Computed values

Co2P3 (space group Cmc2_1) (non-spin-polarized) was studied in r²SCAN, where its ρ equals 5.58 g cm⁻³, its E_coh equals 4.33 eV/atom and its DOS(EF) equals 0.398 per eV per atom. Lu2TeO6 (space group P321) was studied in r²SCAN, where its ρ equals 8.09 g cm⁻³ and its E_coh equals 5.86 eV/atom.